Crystal  Symmetry  System  Method  Remark  Result
(110) BaIr8P4 surface  I4/m, no. 87  22.0 Å slab  DFT (PBEsol)  -  density of states N(E) averaged over approximately E_F ± 0.2 eV 0.403 states/eV per atom
TmCo2Ge2  I4/mmm, no. 139  -  LDA+U  -  density of states N(E) averaged over approximately E_F ± 0.2 eV 1.249 states/eV per atom; spin polarization P close to the Fermi level -49.95 %; maximum local spin moment 1.799 μB
(001) PdCu2 surface  I4/mmm, no. 139  17.8 Å slab  vdW-DF-cx  -  density of states N(E) averaged over approximately E_F ± 0.2 eV 0.303 states/eV per atom
(10-10) NiAs-type NbS surface  -  14.1 Å slab  r2SCAN meta-GGA  -  density of states N(E) averaged over approximately E_F ± 0.2 eV 0.615 states/eV per atom
(100) CaNi2In2 surface  I4/mmm, no. 139  4.3 Å slab  HSE06 hybrid DFT  -  density of states N(E) averaged over approximately E_F ± 0.2 eV 0.542 states/eV per atom
Ru2Co  P-3m1, no. 164  -  HSE06 hybrid DFT  -  density of states N(E) averaged over approximately E_F ± 0.2 eV 0.532 states/eV per atom; spin polarization P close to the Fermi level -0.03 %; maximum local spin moment 2.123 μB
Au4In2Sb  R-3m, no. 166  -  N12  -  density of states N(E) averaged over approximately E_F ± 0.2 eV 0.402 states/eV per atom
L12 Pt3Sn  Pm-3m  (311) surface, 6.0 Å film  r2SCAN meta-GGA  -  density of states N(E) averaged over approximately E_F ± 0.2 eV 0.634 states/eV per atom
(010) Sc6ZnAl5 surface  Cmmm, no. 65  7.1 Å slab  DFT (PBEsol)  -  density of states N(E) averaged over approximately E_F ± 0.2 eV 0.977 states/eV per atom
Sc4Zr5  I4/mmm  (110) surface, 20.2 Å film  DFT (PBEsol)  -  density of states N(E) averaged over approximately E_F ± 0.2 eV 1.494 states/eV per atom
CrMnIrSi  -  (110) thin film, thickness ≈ 8 Å, Nb substituted for the outermost Cr  r2SCAN meta-GGA  doubtful  density of states N(E) averaged over approximately E_F ± 0.2 eV 0.379 states/eV per atom; spin polarization P close to the Fermi level 13.34 %; maximum local spin moment 3.529 μB
(11-20) NbMoN surface  P3m1, no. 156  7.7 Å slab  WC  -  density of states N(E) averaged over approximately E_F ± 0.2 eV 0.722 states/eV per atom
HfTa2Mn3  -  (110) thin film, thickness ≈ 9 Å, Fe substituted for the outermost Mn  r2SCAN meta-GGA  -  density of states N(E) averaged over approximately E_F ± 0.2 eV 0.586 states/eV per atom; spin polarization P close to the Fermi level -40.22 %; maximum local spin moment 2.126 μB
CaYRhGa  Amm2  (010) surface, 6.0 Å film  r2SCAN meta-GGA  -  density of states N(E) averaged over approximately E_F ± 0.2 eV 0.844 states/eV per atom
MgIrZn  -  (110) thin film, thickness ≈ 9 Å, Cd substituted for the outermost Mg  HISS+SOC  -  density of states N(E) averaged over approximately E_F ± 0.2 eV 0.308 states/eV per atom
W2Pt4Ni3  -  (100) film, about 8 Å thick (on the ordered crystal's own axes), with Pd for the outermost Ni  HSE06 hybrid DFT  -  density of states N(E) averaged over approximately E_F ± 0.2 eV 0.444 states/eV per atom
LaAuAs  P3m1, no. 156  -  HISS  -  density of states N(E) averaged over approximately E_F ± 0.2 eV 0.479 states/eV per atom; Fermi-surface average of v_F 4.712 10⁵ m/s
CaHgSn  -  (10-10) film, about 8 Å thick  PBEsol+D3(BJ)  -  density of states N(E) averaged over approximately E_F ± 0.2 eV 0.644 states/eV per atom
Co4Cu3  R-3m  (11-20) surface, 6.2 Å film  r2SCAN meta-GGA  -  density of states N(E) averaged over approximately E_F ± 0.2 eV 0.614 states/eV per atom; spin polarization P close to the Fermi level -57.57 %; maximum local spin moment 2.111 μB
(010) Sc3GeTe2 surface  C2/c, no. 15  6.0 Å slab  SOGGA  -  density of states N(E) averaged over approximately E_F ± 0.2 eV 0.596 states/eV per atom
Ni4AgAl5  P4/mmm  (110) surface, 4.1 Å film  HSE06 hybrid DFT  doubtful  density of states N(E) averaged over approximately E_F ± 0.2 eV 0.412 states/eV per atom
V4W5  C2/m  (001) surface, 13.0 Å film  HSE12s  -  density of states N(E) averaged over approximately E_F ± 0.2 eV 0.583 states/eV per atom
(0001) Ti4Nb3Pt2 surface  P-3m1, no. 164  8.4 Å slab  HSE06 hybrid DFT  -  density of states N(E) averaged over approximately E_F ± 0.2 eV 1.119 states/eV per atom
(001) NiHfAs2 surface  Pnma, no. 62  19.4 Å slab  optB88-vdW  -  density of states N(E) averaged over approximately E_F ± 0.2 eV 0.552 states/eV per atom